G0W0@ωB97X-D3(BJ)//ωB97X-D3(BJ) gives gaseous IrMeCl3 (name: trichloro(methyl)iridium) (remark: not checked against measurements) an electron binding energy of occupied level 13, numbered downward from the highest with degenerate levels taken together of 14.5 eV, an electron binding energy of occupied level 14, numbered downward from the highest with degenerate levels taken together of 14.5 eV, an electron binding energy of occupied level 15, numbered downward from the highest with degenerate levels taken together of 14.9 eV, an electron binding energy of occupied level 16, numbered downward from the highest with degenerate levels taken together of 15.6 eV, an electron binding energy of occupied level 17, numbered downward from the highest with degenerate levels taken together of 23.3 eV and an electron binding energy of occupied level 18, numbered downward from the highest with degenerate levels taken together of 24.8 eV. DFT-r2SCAN predicts that an O atom (bonded to 1 In, 1 Ga and 1 Zn; 3.81 Å from the defect) at interstitial H (charge -1; as a hydroxyl; nearest metals In at 2.4 Å, Zn at 2.4 Å, In at 2.5 Å, Ga at 2.6 Å and In at 3.1 Å) in a-In–Ga–Zn–O with cation ratio In:Ga:Zn = 3:2:1 (remark: not checked against measurements; a learned potential made the glass; metals trap two of the electrons, and in HSE06 such forms are almost never as stable as charge +1; without the cell's charged background, about 0.2 eV higher per unit of positive charge; with the core hole its sign may differ) has an initial-state contribution to the O 1s binding energy shift from the average over O atoms in the defect-free film of 0.29 eV and an O 1s BE shift (initial state only, same atom, defective minus pristine) of 0.30 eV. harmonic transition-state theory on rev-vdW-DF2 gives the surface reaction (CH3)2NNH2(ads) + O(ads) → CH3N(CH2)NH2(ads) + OH(ads) on Ru(0001) bearing 9.8 preadsorbed O per nm² (1.02 nm² cell) (remark: this method missed its lab check on clean surfaces' barriers; may be too fast, as any rise to the separated fragments isn't counted) a lg(k_f/s⁻¹) at 200 °C, site-normalised, unit coverages of 1.9, a lg(k_f/s⁻¹) at 300 °C, site-normalised, unit coverages of 4.0 and a lg(k_f/s⁻¹) at 400 °C, site-normalised, unit coverages of 5.5. DFT-PBEsol gives a lone Pt adatom on Pt(111) precovered with 0.25 ML of S (remark: the same calculation in r2SCAN+rVV10 missed its lab check on metal adatoms; the added element's arrangement is assumed) an energy of adsorption from the free atom (negative for stable adsorption) of -4.727 eV. RPBE//r²SCAN+rVV10 gives the removal of one surface atom as InBr(g) on initially bare InP(110), after adsorbing 4.1 Br per nm² (1.47 nm² cell) (remark: not checked against measurements; a rebuilt layer, which a real surface needn't reach; an upper bound) an E_removal (easiest site found, any ligands from the surface) of 1.72 eV. DFT-r2SCAN gives an N dangling bond bonded to three Ga in the Al2SiO5/GaN(0001) interfacial region (1.0 Å into the GaN from interface 2, the N face, (000-1), of GaN against Al2SiO5, total charge 0, reaction: N-H → bare N + H on a nearby anion) (remark: one path at one site in one model; not checked against measurements) an activation energy of the forward reaction of 1.87 eV. r²SCAN with HSE06 band edges predicts that a Ru atom occupying a Mg lattice site (RuMg) in cubic MgSe8Zn7 (#216) (an ordered alloy) (remark: such peaks were too low in GaN) has an emission maximum assuming radiative electron capture by a center of charge +2 of 1.54 eV. PBEsol on HSE06 geometries predicts that a Cr atom occupying a Ge lattice site (CrGe) in rutile GeO2 (charge +1, spin 1/2, about D2h symmetry, nucleus: Ge with 6 O at 1.87 to 1.96 Å, 3.46 Å from the atom with the most spin, mean of 4 alike) has a ∫(ρ↑ − ρ↓) dV over the atom's Voronoi cell of 0.003 electrons. HSE06 ΔSCF on r²SCAN+rVV10 geometries gives a C atom (in C5H16NSi2; bonded to 3 H and Si; one of 5 alike) of reacted SiMe3(NHSiMe3) (split into C5H16NSi2 (on N and Si) and CH3 (on Si)) on bare β-Si3N4(0001) (coverage 0.67 per nm²) (remark: its lab check passed, but had no case like this; the surface is metastable, as it has a lower form; other products may be lower) a C 1s binding energy (referenced to the vacuum level of the adsorbate-free surface, calibrated to one measured line) of 289.97 eV. DD-PBE0 on HSE06 geometries predicts that a C–F defect pair (CO–FO) in HfO4Zr (#7) (polar orthorhombic phase, Hf and Zr in alternate (001) planes, charge -2, spin 1/2, on the O site with 1 Hf and 2 Zr at a mean 2.11 Å and the O site with 2 Hf and 2 Zr at a mean 2.19 Å, about C1 symmetry, nucleus: F with 2 Zr at 2.14 to 2.37 Å and 1 Hf at 2.27 Å, part of the defect, 2.14 Å from the atom with the most spin) has an a_iso(¹⁹F) of -2.83 MHz, an anisotropic hf coupling A_aniso of ¹⁹F (A∥ = A_iso + 2A_aniso) of 9.65 MHz and a ∫(ρ↑ − ρ↓) dV over the atom's Voronoi cell of 0.017 electrons. r²SCAN+rVV10 predicts that the band of the antisymmetric N-C stretch of CH3 bonded to N (mixed with the rock of CH3 bonded to N; the 2nd highest in wavenumber of 3 such; one mode per cell) at the reacting site after the step Hf-O-H* + SiH(NMe2)3 → Hf-O-SiH(NMe2)2* + HNMe2 (earlier: HfCl4 binds at O-H and loses Cl as HCl, then H2O replaces the grafted group's Cl with OH, releasing HCl (three times)) on alpha-cristobalite SiO2 (101) surface carrying 4.9 × 10¹⁴ single silanols/cm² (1.6 nm² cell) (remark: the product may have lower forms) has a mean internuclear distance r of the bonds taking part in the stretch of 1.474 angstrom, a longitudinal interatomic force constant (Cartesian IFC) of the bond of 18.1 eV/Å² and a proportion of the band due to the named motion of 58 %. r²SCAN-D4/SMD//B3LYP-D4 gives the aqueous cleavage of the Si-O bond of Si(CH3)F2-OSiH3 (a cluster model of a low-k organosilicate) by HF2⁻ (3 further explicit waters, etchant at 1 mol/L, associative path) (remark: this method missed its lab check) a reactant-complex free energy at 25 °C, referenced to the free reactants of 25.0 kJ/mol, an activation free energy from the separated reactants to the first transition state (Si–F bond formation) at 25 °C of 39.6 kJ/mol, a G_rel of the 1st intermediate (adduct, T = 25 °C, referenced to separated reactants) of 19.0 kJ/mol, a Gibbs free energy of the second intermediate (adduct) relative to the separated reactants at 25 °C of 31.1 kJ/mol and a G(product complex) − G(separated reactants) at 25 °C of 7.2 kJ/mol.